DFT results

r²SCAN gives hexagonal Zr6CuBi2 (P-62m, No. 189) a reflectance trough wavelength of 670 nm and a reflectivity at the dip wavelength of 49 %.
r²SCAN gives FeRuIr2 (P4/mmm) a B_0 of 295 GPa.